First-principles data

amorphous Ga2O3, Ga atom (neighbours O at 1.85, 1.86, 1.89 and 1.92 Å; nearest metal Ga at 2.80 Å; 3.62 Å from the defect) at interstitial H (charge +1; as a hydroxyl; nearest metals Ga at 2.3 Å, Ga at 2.3 Å, Ga at 2.5 Å, Ga at 2.5 Å and Ga at 3.1 Å) by r2SCAN (remark: not checked against measurements; a learned potential made the glass; without the cell's charged background, about 0.2 eV higher per unit of positive charge; with the core hole its sign may differ) => initial-state Ga 1s core-level binding energy shift relative to the Ga average in the defect-free film 0.19 eV, initial-state contribution to the Ga 1s binding energy shift, referenced to the same atom with no defect present 0.30 eV
a shorted capacitor of wurtzite ZnO (0001) between V-ended VN(111) electrodes, 8 cation planes thick, rock-salt VN strained to fit the film, single domain, at the interface that the polarization points toward by r2SCAN+rVV10 (remark: not checked against measurements; an electrode reconstructed; an interface reacted; the film reconstructed here) => areal number density of film O to electrode V contacts 33.3 per nm², min. contact length (film O to electrode V) 1.96 Å, mean separation of film O and electrode V atoms in contact across the interface 1.99 Å, areal number density of film Zn to electrode V contacts 11.1 per nm², min. contact length (film Zn to electrode V) 2.89 Å, mean separation of film Zn and electrode V atoms in contact across the interface 2.97 Å
Ga-Zn-O in the amorphous phase (Ga:Zn at. ratio 2:1), O atom (bonded to 2 Ga and 1 Zn; 3.66 Å from the defect) at interstitial H (charge -1; as a hydroxyl; nearest metals Ga at 2.4 Å, Zn at 2.5 Å, Zn at 2.6 Å, Zn at 2.6 Å and Ga at 2.7 Å) by HSE06 on r2SCAN geometries (remark: such values missed their lab check; a learned potential made the glass; metals trap two of the electrons; includes a lasting rearrangement of the glass) => ¹⁷O NMR quadrupolar coupling parameter C_Q 5.42 MHz
[Hf(C<sub>6</sub>H<sub>5</sub>O<sub>7</sub>)(H<sub>2</sub>O)<sub>5</sub>]+ in water, square antiprismatic, singlet, ligand bound by 1 alcohol O and 2 carboxyl O, protonated at carboxyl O; ligand, in any protonation state: citrate by B3LYP-D4/C-PCM with no outer waters => highest normal-mode frequency (harmonic) 3825 cm-1
amorphous InGaZnO<sub>4</sub> slab bearing 6.9 OH per square nanometer of surface, band of the O-H stretch of weakly hydrogen-bonded OH bonded to Ga (one mode per cell) at the reacting site after the step O-H* + AlMe3 → O-AlMe2* + CH4, 1.2 nm² per periodic cell by PBEsol (remark: not checked against measurements; one small patch, and a learned potential made the glass; the product may have lower forms) => out-of-plane IR intensity per cell 27 km/mol
WS<sub>2</sub> (2H polytype, P63/mmc) containing 7.7×10²⁰ Tc atoms per cm³ on 4.17% of its W lattice sites, bulk van der Waals crystal, ordered neutral dopants, lattice fixed at undoped-host r2SCAN+rVV10 values, mm2 (C2v) site, without spin-orbit coupling by TASK on r2SCAN+rVV10 geometries (remark: not checked against measurements; another form is close in energy, and other methods may prefer it) => minority-spin energy shift of the lowest split CBM component (doped minus undoped) -0.311 eV, spectral weight of the lowest level of the split conduction band edge (minority spin) 13 %, minority-spin CB edge shift (doped − undoped), second-lowest split level -0.110 eV, spectral weight of the 2nd-lowest sublevel of the split CB edge for minority spin 15 %, third-lowest conduction band edge sublevel shift on doping (minority spin) 0.031 eV, minority-spin spectral weight of the third-lowest split conduction-band-edge level 59 %
decomposition of surface-bound SiH<sub>2</sub>OC(CH<sub>3</sub>)(CHC(CH<sub>3</sub>)(O)) to adsorbed acetylacetonate and adsorbed SiH<sub>2</sub> on iridium (100), acac: acetylacetonate by rev-vdW-DF2 (remark: the saddle is mainly another motion than the bond's breaking; further bonds break past the saddle) => O-Si bond length in the transition state (breaking bond) 1.82 Å, modulus of the imaginary harmonic frequency of the transition structure on a rigid slab 278 cm-1, net charge on the adsorbate at the saddle point (Bader partitioning) -0.02 e, ZPVE correction to the forward barrier height -0.08 eV
Al(CH<sub>3</sub>)<sub>2</sub>Cl surface species on a NiAl(100) slab with aluminum termination by rev-vdW-DF2 (remark: this method missed its lab check on binding energies) => harmonic ΔG<sub>ads</sub> at 200 °C, 10 Pa -0.61 eV, harmonic ΔG<sub>ads</sub> at 300 °C, 10 Pa -0.34 eV, harmonic ΔG<sub>ads</sub> at 400 °C, 10 Pa -0.06 eV
amorphous SnO<sub>2</sub> network, one Ar atom by PBE0-D3(BJ) on r2SCAN+rVV10 geometries (remark: not checked against measurements; a learned potential made the glass; in some cells a lower path may be missing, or what the saddle joins is unconfirmed, or the top is approximate, as no saddle converged) => overall permeation barrier along the optimal minimum-energy path (MEP) through the glass, referenced to the isolated gas species (5-cell median) 5.11 eV, median E<sub>a</sub> for diffusion (highest transition state on the easiest route through the glass vs. the most stable site, n = 5 cells) 3.33 eV
GaP, substitutional Mo impurity at the Ga site, charge -1, atom: P with 1 Mo at 2.34 Å and 3 Ga at 2.36 Å, 2.3 Å from the defect by r2SCAN => ground-state Bader charge of P -0.79 e, defect-induced change in the Bader charge on phosphorus 0.01 e
In-Ga-O in the amorphous phase (In:Ga at. ratio 2:1), 12 non-hydroxyl O atoms (those within 4 Å of the defect) at interstitial H (charge -1; as a hydroxyl; nearest metals In at 2.4 Å, In at 2.5 Å, In at 2.5 Å, In at 2.6 Å and Ga at 3.0 Å) by r2SCAN (remark: not checked against measurements; a learned potential made the glass; metals trap two of the electrons, and in HSE06 such forms are almost never as stable as charge +1; includes a lasting rearrangement of the glass; without the cell's charged background, about 0.2 eV higher per unit of positive charge) => average initial-state O 1s BE shift vs. the same atoms in the defect-free cell -0.03 eV
Rh(CH<sub>2</sub>CHCH<sub>2</sub>)(CO)<sub>2</sub>* dissociation to Rh(CH<sub>2</sub>CHCH)(CO)<sub>2</sub>* + H* on CO/Rh(111) with 7.9 CO species/nm², slab cell with a surface area of 1.01 nm² by RPBE//rev-vdW-DF2 (remark: the barrier may be too high, as the path starts above the reactants' lowest state; the layer rearranges into a higher form than its reference, and a lower one may exist; the reactant is unbound in this method, so this means little) => activation barrier relative to the adsorbed reactant 1.45 eV